{"compound": "monoclinic Au6CuAl2", "space_group": "C2/m", "system": "(001) biaxial strain, ε = +3.6%", "method": "EAM (force field)", "strain-induced change in total energy [meV per atom]": 12.50, "mean in-plane stress (negative in compression) [GPa]": 3.512}
{"compound": "tetragonal Cs2HAuCl6", "space_group": "I4/mmm", "method": "r2SCAN", "effective mass of electrons [m_e]": 1.61}
{"compound": "orthorhombic W2CoIr", "space_group": "Pmma", "system": "(010) biaxial strain, ε = -0.75%", "method": "r2SCAN", "unit cell dimension a [Å]": 4.361, "b [Å]": 10.84, "c-axis lattice parameter [Å]": 4.690, "ρ_calc [g/cm^3]": 18.53, "average nearest-neighbour interatomic distance [Å]": 2.632, "distance from cobalt to the closest atom in its first coordination shell [Å]": 2.594}
{"compound": "tetragonal PtTeO", "space_group": "P4/mmm", "method": "PBEsol", "cell volume per atom [Å^3/atom]": 17.0}
{"compound": "tetragonal Hf2RhAu3", "space_group": "P4mm", "method": "PBEsol", "cell volume per atom [Å^3/atom]": 17.5}
{"compound": "A15 Nb3Au", "system": "uniaxial strain ∥ [001]: +1.5%, transverse dimensions constant", "method": "optB88-vdW", "theoretical band-gap energy [eV]": 0.00, "measured": "unstrained Nb3Au (A15, Pm-3n): band gap = 0 eV (a metal, no gap)"}
{"compound": "tetragonal UIr2Ge2", "space_group": "I4/mmm", "system": "(001) biaxial strain, ε = +1%", "method": "PBEsol", "remark": "not the ground state", "density of states within about 0.2 eV of the Fermi energy [states/eV per atom]": 1.833, "spin polarisation of the electronic states near the Fermi level [%]": 71.51, "largest single-site spin moment (m_max) [μ_B]": 1.994, "strain-induced change in total energy [meV per atom]": 3.350, "mean in-plane stress (negative in compression) [GPa]": 2.971}
{"compound": "orthorhombic Zn3STe2", "space_group": "I212121", "method": "HSE06", "energy per atom referenced to the C222 atomic arrangement [meV per atom]": 6.331}
{"compound": "tetragonal Ti2CrGa2", "space_group": "P4/mbm", "method": "r2SCAN", "magnetic moment per atom [μ_B/atom]": 0.42}
{"compound": "cubic Al", "space_group": "Pm-3n", "method": "HSE06", "B_0 [GPa]": 78, "measured": "Al (fcc, Fm-3m): bulk modulus = 76 GPa (298 K, from elastic constants)"}
{"compound": "trigonal Cs2CuNiCl6", "space_group": "P-3m1", "method": "HSE12s", "magnetic moment per atom [μ_B/atom]": 0.30}
{"compound": "monoclinic Ga4Te2SeS", "space_group": "Pm", "system": "+2% strain applied along the [010] axis", "method": "rev-vdW-DF2", "strain-induced change in total energy [meV per atom]": 2.114, "longitudinal stress in uniaxial tension (+) or compression (−) [GPa]": 1.154}
{"compound": "Lu2Os2O7 pyrochlore", "method": "rSCAN", "remark": "doubtful: the run may have ended in a false, metastable or unconverged electronic or spin state", "magnetic moment per atom [μ_B/atom]": 0.03}
{"compound": "tetragonal HfTiZr4Si4", "space_group": "P4/m", "method": "HSE06", "cell volume per atom [Å^3/atom]": 18.0}
{"compound": "rhombohedral Cd3HgS4", "space_group": "R3m", "system": "(11-20) in-plane biaxial strain of +3%, no out-of-plane cell relaxation", "method": "HSE06", "theoretical band-gap energy [eV]": 1.27}
{"compound": "Fe7Al", "space_group": "I4/mmm", "system": "+3.6% biaxial strain in the (001) plane", "method": "PBEsol", "density of states within about 0.2 eV of the Fermi energy [states/eV per atom]": 1.024, "spin polarisation of the electronic states near the Fermi level [%]": -3.24, "largest single-site spin moment (m_max) [μ_B]": 2.263, "MCA energy (positive for easy-axis anisotropy) [meV per atom]": -0.054, "MAE per unit volume (positive for easy-axis anisotropy) [MJ/m³]": -0.761, "orbital moment of the most magnetic element [μ_B]": 0.051}
{"compound": "monoclinic InGaAl3Sb5", "space_group": "Cm", "system": "(001) biaxial strain, ε = +0.8%", "method": "PBEsol", "hole effective mass (harmonic mean over directions) [m_e]": 0.107, "strain-induced change in total energy [meV per atom]": 0.928, "mean in-plane stress (negative in compression) [GPa]": 0.634}
{"compound": "triclinic C6H23N3NiO7Te", "space_group": "P-1", "method": "B3LYP", "theoretical band-gap energy [eV]": 3.20}
{"compound": "orthorhombic Cu3AsS4", "space_group": "Pmm2", "method": "HSE06", "theoretical band-gap energy [eV]": 0.00, "measured": "Cu3AsS4 (phase not stated): band gap = 1.24 eV (298 K)"}
{"compound": "tetragonal Ir4HgGa3", "space_group": "P4/mmm", "method": "r2SCAN", "unit cell dimension a [Å]": 4.210, "c-axis lattice parameter [Å]": 6.685, "ρ_calc [g/cm^3]": 16.52, "average nearest-neighbour interatomic distance [Å]": 2.641}
{"compound": "rhombohedral K2O", "space_group": "R-3m", "method": "MACE-MPA-0+D3(BJ) (machine-learned potential)", "E_form [eV per atom]": -1.17, "measured": "K2O (cubic, Fm-3m): formation enthalpy = -363 kJ/mol"}
{"compound": "tetragonal Zn3BN3", "space_group": "P4/mmm", "method": "PBEsol", "remark": "without LO-TO splitting", "highest Γ-point phonon frequency [cm⁻¹]": 1716}
{"compound": "tetragonal YGeTaO6", "space_group": "P42nm", "system": "lattice fixed to that of ScGeTaO6", "method": "r2SCAN", "average nearest-neighbour interatomic distance [Å]": 1.908, "mean distance between the yttrium site and the 6 closest atoms [Å]": 2.183}
{"compound": "trigonal Ti3MoGe2", "space_group": "P-3m1", "method": "r2SCAN", "cell volume per atom [Å^3/atom]": 15.4}